Simulation summary

We ran r²SCAN+rVV10 on the (10$\bar{1}$0)-plane 180° domain wall of wz-Al$_{0.833}$Mg$_{0.083}$Si$_{0.083}$N (zigzag inversion domain boundary (IDB*), single random configuration of 216 sites) and found that its average aluminum bond length within a domain is 1.892 Å, its average magnesium bond length within a domain is 2.026 Å, its average silicon bond length within a domain is 1.782 Å, its average bond length of Al at the domain wall is 1.885 Å, its average bond length of Mg at the domain wall is 2.020 Å and its average bond length of Si at the domain wall is 1.780 Å.
When ion-pair production in the gas phase (e + C$_2$F$_3$Br → CF$_2$CBr⁺ + F⁻ + e) (parent molecule: bromotrifluoroethylene) is calculated with PBE0-D3(BJ)//ωB97X-D3(BJ) (remark: not checked against measurements; a ground state's spin is unsure), the thermochemical threshold E$_{th}$(0 K) is 10.96 eV.
When the gas-phase dissociative ionization e⁻ + (CH2SiCl2)2 → C2H4Cl3Si2 (SMILES Cl[Si]1C[Si](Cl)(Cl)C1) + Cl⁺ + 2 e⁻ (parent molecule: 1,1,3,3-tetrachloro-1,3-disilacyclobutane) is calculated with PBE0-D3(BJ)//ωB97X-D3(BJ) (remark: not checked against measurements), the thermochemical threshold E$_{th}$(0 K) is 17.64 eV.
When the reaction MoO2Cl2(g) + 5 SiH3CH3(g) → MoSi2(s) + SiCl2(g) + 2 SiO(g) + 15/2 H2(g) + 5 CH3(g) is calculated with optB88-vdW//rev-vdW-DF2 (remark: this method missed its lab check, putting depositions too far uphill), the E$_{elec}$(products) − E$_{elec}$(reactants) is 12.52 eV, the free energy change of the reaction at 200 °C, 1 bar of each gas is 5.84 eV, the free energy change of the reaction at 300 °C, 1 bar of each gas is 4.64 eV and the free energy change of the reaction at 400 °C, 1 bar of each gas is 3.43 eV.